{"compound": "rhombohedral silver orthotellurate (Ag₆TeO₆)", "space_group": "R3̄", "method": "r2SCAN", "mean electron effective mass [m_e]": 0.56}
{"compound": "monoclinic Ti₂Al₂O₇", "space_group": "C2/c", "system": "at 3 GPa", "method": "TPSS", "mean electron effective mass [m_e]": 2.41}
{"compound": "2H-tungsten ditelluride", "system": "at 3 GPa", "method": "r2SCAN+rVV10", "mean electron effective mass [m_e]": 0.39}
{"compound": "monoclinic CaSr₂BaTe₄", "space_group": "P2/m", "method": "r2SCAN", "remark": "doubtful", "mean electron effective mass [m_e]": 0.37}
{"compound": "orthorhombic KRbC₂O₂", "space_group": "Cmcm", "system": "-1.5% uniaxial strain along [010]", "method": "TASK", "mean electron effective mass [m_e]": 0.73}
{"compound": "monoclinic calcium pyroantimonate (Ca₂Sb₂O₇)", "space_group": "P2₁", "method": "PBEsol", "mean electron effective mass [m_e]": 0.57}
{"compound": "monoclinic indium(III) sulfide (In₂S₃)", "space_group": "Cc", "system": "-4.5% uniaxial strain along [010]", "method": "r2SCAN", "mean electron effective mass [m_e]": 0.24}
{"compound": "orthorhombic MgSn₂O₃", "space_group": "Pmn2₁", "system": "+2% biaxial strain in the (001) plane", "method": "LAK", "remark": "doubtful", "mean electron effective mass [m_e]": 0.47}